First-principles data

crystal & symmetry & case & theory & remark & transverse orbital magnetoresistance Δρ/ρ at Bλ = 100 T nm (averaged over three axes) [%] & transverse orbital magnetoresistance Δρ/ρ at Bλ = 1000 T nm (averaged over three axes) [%] & three-axis-averaged longitudinal orbital magnetoresistance at Bλ = 100 T·nm [%] & three-axis-averaged longitudinal orbital magnetoresistance at Bλ = 1000 T·nm [%] \\
\hline
YMgAg & P$\bar{6}$2m, #189 & after r2SCAN structural relaxation & PBEsol + Boltzmann transport with a constant mean free path & not checked against measurements & 1.6 & 42 & 0.94 & 18 \\
Mg3Cd & P63/mmc & r2SCAN structure & LAK + Boltzmann transport with a constant mean free path & not checked against measurements & 5.9 & 110 & 3.0 & 39 \\
Ca$_{2}$AgSi$_{3}$ & Fmmm, #69 & structure optimized with r2SCAN, axes chosen so that c > b > a & r²SCAN+SOC + Boltzmann transport with a constant mean free path & not checked against measurements & 0.69 & 34 & 0.14 & 2.6 \\
Y3Ni7B2 & P63/mmc & r2SCAN structure & PBEsol + Boltzmann transport with a constant mean free path & not checked against measurements & 3.6 & 61 & 1.8 & 22 \\
BaSi$_{2}$ & P6/mmm, #191 & after r2SCAN structural relaxation & r²SCAN + Boltzmann transport with a constant mean free path & not checked against measurements; the lattice has imaginary phonons at 295 K in one or more functionals & 1.3 & 49 & 0.92 & 31 \\
HgCd2 & I4/mmm & r2SCAN structure & r²SCAN+SOC + Boltzmann transport with a constant mean free path & not checked against measurements & 2.0 & 43 & 1.4 & 21 \\
MgNi$_{6}$Ge$_{6}$ & P6/mmm, #191 & after r2SCAN structural relaxation & r²SCAN + Boltzmann transport with a constant mean free path & not checked against measurements & 3.0 & 72 & 1.6 & 27 \\
HfAu & P4/nmm & r2SCAN structure & r²SCAN + Boltzmann transport with a constant mean free path & not checked against measurements & 0.44 & 17 & 0.26 & 7.2 \\
Zr2Si & I4/mcm & r2SCAN structure & PBEsol + Boltzmann transport with a constant mean free path & not checked against measurements & 2.0 & 62 & 0.84 & 12 \\
Li$_{2}$BaMg$_{2}$Ge$_{2}$ & R$\bar{3}$m, #166 & after r2SCAN structural relaxation & HSE06 + Boltzmann transport with a constant mean free path & not checked against measurements; its Fermi surface is small, so slight doping could change this greatly & 7.8 & 300 & 2.8 & 36 \\
Zr3Cu2Zn & Fd-3m & r2SCAN structure & PBEsol + Boltzmann transport with a constant mean free path & not checked against measurements & 5.7 & 94 & 2.5 & 26 \\
L12 LaSn$_{3}$ & - & after r2SCAN structural relaxation & r²SCAN+SOC + Boltzmann transport with a constant mean free path & not checked against measurements & 2.0 & 47 & 1.4 & 23 \\
Sr$_{2}$Cu$_{2}$O$_{5}$ & Pbam, #55 & r²SCAN meta-GGA geometry, axes labelled b, a, c from longest to shortest & r²SCAN + Boltzmann transport with a constant mean free path & not checked against measurements; it has a gap, or nearly one, in some functional, so may be no metal & 1.2 & 50 & 0.38 & 8.8 \\
LiRuGa$_{2}$ & Fm$\bar{3}$m, #225 & after r2SCAN structural relaxation & PBEsol + Boltzmann transport with a constant mean free path & not checked against measurements & 0.41 & 17 & 0.21 & 7.4 \\
Pt$_{2}$Sn$_{3}$ & P6$_{3}$/mmc, #194 & after r2SCAN structural relaxation & HSE06 + Boltzmann transport with a constant mean free path & not checked against measurements & 1.3 & 37 & 0.62 & 9.6 \\
LiMg$_{2}$Ga & Fm$\bar{3}$m, #225 & after r2SCAN structural relaxation & r²SCAN+SOC + Boltzmann transport with a constant mean free path & not checked against measurements & 2.4 & 80 & 1.3 & 31 \\
BaAu$_{2}$ & P6/mmm, #191 & after r2SCAN structural relaxation & LAK + Boltzmann transport with a constant mean free path & not checked against measurements & 1.3 & 44 & 0.83 & 13 \\
CaCdPb & P$\bar{6}$2m, #189 & after r2SCAN structural relaxation & r²SCAN + Boltzmann transport with a constant mean free path & not checked against measurements & 1.8 & 84 & 0.57 & 13 \\
Mg$_{2}$Au & Pnma, #62 & r2SCAN-relaxed structure, b < a < c & PBEsol + Boltzmann transport with a constant mean free path & not checked against measurements & 4.1 & 68 & 2.4 & 34 \\
La$_{2}$C$_{2}$Cl & C2/c, #15 & structure optimized with r2SCAN, axes chosen so that a > c > b & PBEsol + Boltzmann transport with a constant mean free path & not checked against measurements & 1.5 & 40 & 1.5 & 30 \\
Nb$_{4}$CoP & P4/mcc, #124 & after r2SCAN structural relaxation & LAK + Boltzmann transport with a constant mean free path & not checked against measurements & 4.3 & 110 & 1.7 & 21 \\
PdPb$_{2}$ & I4/mcm, #140 & after r2SCAN structural relaxation & r²SCAN + Boltzmann transport with a constant mean free path & not checked against measurements & 2.8 & 63 & 1.8 & 28 \\
K$_{2}$Cu$_{5}$Te$_{5}$ & Cmcm, #63 & structure optimized with r2SCAN, axes chosen so that c > b > a & LAK + Boltzmann transport with a constant mean free path & not checked against measurements; without dispersion, so weakly bound layers or chains may lie too far apart & 2.3 & 46 & 1.2 & 7.3 \\
C15 LaNi2 & Fd-3m & r2SCAN structure & r²SCAN+SOC + Boltzmann transport with a constant mean free path & not checked against measurements & 0.53 & 33 & 0.10 & 3.2 \\